Compound	Space group	Case	Functional	Remark	Result
Cl6CsInK2	R3, #146	-1% (0001) biaxial strain	B3PW91	-	calculated smallest direct gap 5.584 eV
PdSi2Ti2	Immm, #71	-	hybrid DFT (HSE06)	without LO-TO splitting	highest zone-center phonon 507 cm-1
2H-niobium(IV) sulfide	-	strained +4.5% in shear between [1-100] and [0001]	r2SCAN+D3(BJ)	-	density of states within about 0.2 eV of the Fermi level 0.889 states/eV per atom; energy relative to the unstrained cell 1.874 meV/atom; shear stress 0.647 GPa
C2NbTa2	R-3m, #166	-	PET-OMAD-S (machine-learned potential)	-	shear modulus (Hill average) 124.1 GPa; Young's modulus (Hill average) 318.0 GPa; elastic constant C11 417.2 GPa; elastic constant C12 117.1 GPa; elastic constant C13 176.2 GPa; elastic constant C33 412.8 GPa